Formula, Space group, System, Theory, Result, experiment
Sc7GaN8, C2/m, -, r2SCAN, unit-cell parameter a 13.82 Å; cell length b 3.160 Å; lattice parameter c 10.46 Å, -
Mg7ZnO8, No. 8, -, r2SCAN, unit-cell parameter a 21.06 Å; cell length b 3.280 Å; lattice parameter c 5.673 Å, -
Na2CaPbCl6, No. 146, -, HSE06, unit-cell parameter a 7.123 Å; lattice parameter c 19.13 Å, -
CaPd3Au2, No. 191, "Sr_Ca defect, 1 in 6", r2SCAN, unit-cell parameter a 5.416 Å; lattice parameter c 4.503 Å; average distance from the impurity site to the 18 nearest atoms 3.409 Å; volume change per atom 0.628 %, -
molybdic oxide, No. 52, "N_O defect (next to 1 Mo), 1 in 24", r2SCAN, unit-cell parameter a 5.575 Å; cell length b 7.212 Å; lattice parameter c 5.434 Å; mean dopant–nearest-neighbour distance 1.801 Å; volume change per atom -0.515 %, -
K4PtP2, R-3m, "Sr substituting for K (6-fold site), 1 in 16", r2SCAN, unit-cell parameter a 5.482 Å; lattice parameter c 26.91 Å; average distance from the impurity site to the 6 nearest atoms 3.206 Å; volume change per atom -1.012 %, -
monoclinic barium iridium trioxide, No. 12, "N_O defect (site 1 of 6), 1 in 18", PBEsol, unit-cell parameter a 9.914 Å; cell length b 5.732 Å; lattice parameter c 14.97 Å; average distance from the impurity site to the 2 nearest atoms 1.933 Å; volume change per atom -0.316 %, -
Cd2HgZnTe4, No. 38, "Cu_Zn defect, 1 in 4", r2SCAN, unit-cell parameter a 4.535 Å; cell length b 9.099 Å; lattice parameter c 12.88 Å; average distance from the impurity site to the 4 nearest atoms 2.617 Å; volume change per atom -1.062 %, -
Mg2NbRh4In, No. 123, -, r2SCAN, unit-cell parameter a 4.369 Å; lattice parameter c 6.453 Å, -
Ga3As2Sb, No. 115, "Te_Sb defect, 1 in 4", r2SCAN, unit-cell parameter a 4.147 Å; lattice parameter c 17.55 Å; average distance from the impurity site to the 4 nearest atoms 2.717 Å; volume change per atom 1.670 %, -
Fe2CoGe, F-43m, "Be substituting for Co, 1 in 8", r2SCAN, unit-cell parameter a 5.692 Å; average distance from the impurity site to the 8 nearest atoms 2.488 Å; volume change per atom 0.146 %, -
zircon-type scandium orthoarsenate, No. 141, -, r2SCAN, unit-cell parameter a 6.743 Å; lattice parameter c 6.144 Å; density 4.371 g/cc; mean nearest-neighbor separation 1.769 Å; minimum distance between any two atoms 1.693 Å, "a = 6.72, c = 6.112 Å (zircon type)"
Y3ScPt12, No. 123, -, r2SCAN, unit-cell parameter a 4.073 Å; lattice parameter c 16.27 Å, -
YAlGe, I4/mmm, "Ga substituting for Al, 1 in 10", r2SCAN, unit-cell parameter a 4.123 Å; lattice parameter c 14.37 Å; average distance from the impurity site to the 12 nearest atoms 2.950 Å; volume change per atom 0.325 %, -
platinum ditelluride, No. 164, "Nb_Pt defect, 5.56% Nb", r2SCAN, unit-cell parameter a 4.043 Å; lattice parameter c 5.575 Å; average distance from the impurity site to the 6 nearest atoms 2.799 Å; volume change per atom 0.953 %, -
CaHCl2, No. 2, "Te_Cl defect (site 1 of 2), 1 in 20", HSE06, unit-cell parameter a 4.131 Å; cell length b 7.185 Å; lattice parameter c 9.932 Å; average distance from the impurity site to the 3 nearest atoms 3.248 Å; volume change per atom 6.137 %, -
Mn3ZnC2, P63/mmc, "Ni substituting for Mn (3-fold site), 1 in 24", r2SCAN, unit-cell parameter a 2.886 Å; lattice parameter c 17.35 Å; average distance from the impurity site to the 3 nearest atoms 1.959 Å; volume change per atom -0.399 %, -
In3Ga5N8, Pm, -, HSE06, unit-cell parameter a 5.374 Å; cell length b 3.303 Å; lattice parameter c 11.55 Å, -
Hf2Zn3, Cmcm, -, r2SCAN, unit-cell parameter a 3.204 Å; cell length b 25.60 Å; lattice parameter c 4.190 Å; density 10.69 g/cc; mean nearest-neighbor separation 2.624 Å; minimum distance between any two atoms 2.423 Å, -
Ti3SnC, No. 63, -, r2SCAN, unit-cell parameter a 3.173 Å; cell length b 11.42 Å; lattice parameter c 8.514 Å, -
Fr2AlSb2, C2/c, "Pb substituting for Al, 1 in 6", r2SCAN, unit-cell parameter a 10.95 Å; cell length b 15.88 Å; lattice parameter c 7.269 Å; average distance from the impurity site to the 4 nearest atoms 2.917 Å; volume change per atom 1.852 %, -
La8As3PS4, No. 166, -, r2SCAN, unit-cell parameter a 8.553 Å; lattice parameter c 20.79 Å, -
WCrB2, No. 109, -, PBEsol, unit-cell parameter a 3.016 Å; lattice parameter c 16.29 Å; density 11.54 g/cc; mean nearest-neighbor separation 2.025 Å; minimum distance between any two atoms 1.816 Å, -
Cd3SnTe4, No. 121, -, r2SCAN, unit-cell parameter a 6.759 Å; lattice parameter c 13.29 Å, -